r²SCAN+D3(BJ) predicts that the (110) face of tetragonal NbZr3HfN5 in I4mm, no. 107 (film thickness 9.0 Å) has a theoretical band gap of 0.0 eV.
optPBE-vdW predicts that a nickel-on-platinum substitution in orthorhombic PtRh2Mg5 in Pbam, no. 55 (1 out of 4) has a substitution energy of 1.6 eV.
DFT-PBEsol gives the (001) face of tetragonal In4Rh in P4/mmm, no. 123 (film thickness 17.9 Å) a work function of 4.0 eV.
DFT-PBEsol gives tetragonal InIr2Hf in I4/mmm, no. 139 an energy of formation of -0.6 eV/atom.
DFT-HSE06 gives the (010) face of monoclinic ZnCd2PbSe4 in Cm, no. 8 (film thickness 6.4 Å) an ionization energy of 5.7 eV.
DFT-PBEsol predicts that the (100) surface of Hf2Zn2Ga in P4/mbm (6.4 Å film) has a density of states within about 0.2 eV of the Fermi level of 0.657 states/eV per atom.
DFT-HSE06 predicts that orthorhombic BiAuCs2 in Cmcm, no. 63 has a theoretical band gap of 1.3 eV.
DFT-HSE06 predicts that the (100) surface of YSc2N3 in P21/m (11.3 Å film) has a theoretical smallest direct gap of 1.016 eV.
DFT-r2SCAN predicts that Al8C2S3O5 in P1 has a volume of 14 Å³/atom.
DFT (LDA) gives a neutral magnesium vacancy (next to 2 Ga and 10 Mg) in hexagonal GaCrMg14 in P-6m2, no. 187 (32-atom supercell) (remark: doubtful) a net spin moment of the cell of 7.783 μB.
r²SCAN+SOC predicts that a lead-on-silver substitution in hexagonal AgMg3Ca2 in P63/mmc, no. 194 (1 out of 6) (remark: doubtful: it includes the strain energy of another functional's geometry) has a substitution energy of -0.8 eV.
DFT-r2SCAN predicts that the (11-20) surface of Pt2Al3 in P-3m1 (6.3 Å film) has a theoretical band gap of 0.0 eV.
BEEF-vdW gives a zinc-on-arsenic substitution in tetragonal SnRh2BaAs in I4mm, no. 107 (1 out of 5) a density of states within about 0.4 eV of the Fermi level of 0.461 states/eV per atom.
r²SCAN+D3(BJ)-ATM gives Zr2Mo2C3 in R3m a density of states within about 0.4 eV of the Fermi level of 0.518 states/eV per atom.
DFT-r2SCAN gives the (001) face of monoclinic AuV2 in C2/m, no. 12 (film thickness 17.7 Å) a density of states within about 0.2 eV of the Fermi level of 1.022 states/eV per atom.
SevenNet-l3i5 (machine-learned potential) gives F substituting for S (site 1 of 2) in TaS2 in R-3m (1 in 16) (remark: doubtful: it includes the strain energy of another functional's geometry) a substitution energy of -1.9 eV.